Simulation summary

| Compound | Symmetry | Functional | Remark | Highest optical phonon frequency at Γ [cm-1] |
|---|---|---|---|---|
| AlSb2O4Br | P4/mmm, #123 | DFT (PBEsol) | without LO-TO splitting | 621 |
| HgCd3Se2Te2 | Cmm2, #35 | DFT (PBEsol) | without LO-TO splitting | 174 |
| Hf2PtS4Se2 | P3m1 | r2SCAN+D3(BJ) | without LO-TO splitting | 329 |
| LaIrAl6 | P4/mmm | DFT (PBEsol) | without LO-TO splitting | 429 |
| PtNi2Si3 | P4/mmm, #123 | PET-OMat-S (machine-learned potential) | without LO-TO splitting | 331 |
| CuAu2In | P4/mmm | vdW-DF-C09 | without LO-TO splitting | 178 |
| Pb2Sn2Se2STe | Cm, #8 | r2SCAN meta-GGA | without LO-TO splitting | 176 |
| CdMgS2 | P4/mmm | r2SCAN meta-GGA | without LO-TO splitting | 280 |